Simulation summary

Calculations on the point defect Lu_Ba in RuLaBa2O6 (R-3) (1 in 6) with DFT-HSE06 (remark: not the ground state; doubtful: it includes the strain energy of another functional's geometry) yield a substitution energy of -0.79 eV. Calculations on the point defect Sn_Nb in VNbO5 (C2/m) (1 in 6) with DFT-r2SCAN (remark: doubtful: it includes the strain energy of another functional's geometry) yield a substitution energy of 6.02 eV. With TM, we obtain for the point defect Mo_W (next to 2 Se and 4 Te) in a sheet of W2SeTe3 (1 in 12) (remark: doubtful: it includes the strain energy of another functional's geometry) a substitution energy of -0.58 eV. With r2SCAN+rVV10, we obtain for Pb substituting for Ag in HfCo4Ag (F-43m) (1 in 4) a substitution energy of 0.27 eV. With DFT (LDA), we obtain for the point defect Al_Ge (site 3 of 7) in Ge7C (Pm) (1 in 28) (remark: doubtful: it includes the strain energy of another functional's geometry) a substitution energy of -0.21 eV. Calculations on In substituting for Ag in CaPt4Ag (F-43m) (1 in 8) with mBEEF (remark: doubtful: it includes the strain energy of another functional's geometry) yield a substitution energy of -0.77 eV. With DFT (LDA), we obtain for S substituting for Te (site 1 of 2) in Y8GeAs3Te4 (R-3m) (1 in 8) (remark: doubtful: it includes the strain energy of another functional's geometry) a substitution energy of -0.99 eV. With r2SCAN+SOC, we obtain for the point defect Zn_Si in TcSi (P213) (1 in 16) (remark: doubtful: it includes the strain energy of another functional's geometry) a substitution energy of 1.55 eV. With AM05, we obtain for the point defect Lu_Yb (3-fold site) in CdCu2Yb5 (Fmmm) (1 in 20) (remark: doubtful: it includes the strain energy of another functional's geometry) a substitution energy of 0.30 eV. With rev-vdW-DF2, we obtain for the point defect Bi_Te (site 3 of 4) in SnHfTe4 (P3m1) (1 in 16) a substitution energy of 1.53 eV. With r2SCAN+SOC, we obtain for the point defect Ta_Cu in B2 CuPd (Pm-3m) (1 in 16) (remark: doubtful: it includes the strain energy of another functional's geometry) a substitution energy of -1.94 eV. Calculations on Sb substituting for Fe in FeB (Cmcm) (1 in 12) with DFT-r2SCAN yield a substitution energy of 6.43 eV. With DFT-r2SCAN, we obtain for the point defect Pb_Sb in RuZrSb (F-43m) (1 in 8) a substitution energy of 1.56 eV. Calculations on Zn substituting for Mg in MgIrP (Pnma) (1 in 8) with r2SCAN+SOC (remark: doubtful: it includes the strain energy of another functional's geometry) yield a substitution energy of 1.38 eV. With PET-OMat-S (machine-learned potential), we obtain for the point defect In_Si (site 1 of 3) in Pt3FeY2Si4 (C222) (1 in 12) a substitution energy of 1.26 eV. With MACE-MPA-0 (machine-learned potential), we obtain for the point defect Ti_Hf in MoZr2HfN4 (P3m1) (1 in 4) a substitution energy of 0.14 eV. With SOGGA, we obtain for the point defect Y_In in In2Au (Fm-3m) (1 in 16) (remark: doubtful) a substitution energy of -0.91 eV. With DFT-HSE06, we obtain for the point defect Na_Cu in chalcopyrite GaCuSe2 (1 in 8) (remark: doubtful: it includes the strain energy of another functional's geometry) a substitution energy of -0.83 eV. Calculations on the point defect Sb_Ge in Co7Zr4Ge6 (Im-3m) (1 in 12) with MS0 (remark: doubtful: it includes the strain energy of another functional's geometry) yield a substitution energy of 1.02 eV. With r2SCAN+rVV10, we obtain for La substituting for Nb in rock-salt NbC (Fm-3m) (1 in 27) (remark: doubtful) a substitution energy of 3.70 eV. Calculations on the point defect Ba_Rb in ZrCu2Rb2S4 (P-1) (1 in 6) with r2SCAN+SOC yield a substitution energy of -1.03 eV. With r2SCAN+D3(BJ), we obtain for Sb substituting for Cu in delafossite CuAlO2 (R-3m) (1 in 13) (remark: doubtful: it includes the strain energy of another functional's geometry) a substitution energy of 1.20 eV. With DFT-r2SCAN, we obtain for the point defect Ni_Ru in Al2RuSc3 (P4/mmm) (1 in 4) (remark: doubtful) a substitution energy of 0.69 eV. With DFT-r2SCAN, we obtain for Hf substituting for Mg in MgGeP2 (I-42d) (1 in 8) a substitution energy of 1.40 eV. Calculations on the point defect Zr_Ag in L1₂-ordered AgPt3 (1 in 8) with BEEF-vdW (remark: doubtful: it includes the strain energy of another functional's geometry) yield a substitution energy of -4.41 eV. Calculations on the point defect Cs_Ba in BaSi2 (P6/mmm) (1 in 12) with DFT-HSE06 (remark: doubtful: it includes the strain energy of another functional's geometry) yield a substitution energy of 2.01 eV. Calculations on Ga substituting for Pt (next to 1 Au and 11 Pt) in Pt8Au (I4/mmm) (1 in 24) with BEEF-vdW (remark: doubtful: it includes the strain energy of another functional's geometry) yield a substitution energy of -1.59 eV. With revTPSS, we obtain for the point defect Br_Te (3-fold site) in Chevrel-phase Mo3Te4 (1 in 16) (remark: doubtful: it includes the strain energy of another functional's geometry) a substitution energy of -0.54 eV. With WC, we obtain for Ru substituting for Ir in IrAl6Si2 (P31m) (1 in 6) (remark: doubtful: it includes the strain energy of another functional's geometry) a substitution energy of 0.75 eV. Calculations on Bi substituting for Ge in GeSi4C4Sn (Cm) (1 in 5) with DFT-HSE06 yield a substitution energy of 1.95 eV. Calculations on the point defect Br_Se (site 6 of 6) in Mo3WSe6Te2 (Cm) (1 in 12) with optB88-vdW (remark: doubtful: it includes the strain energy of another functional's geometry) yield a substitution energy of 0.89 eV. Calculations on V substituting for Hf in HfTiNi2Ge4 (P4mm) (1 in 4) with DFT-r2SCAN yield a substitution energy of 1.52 eV.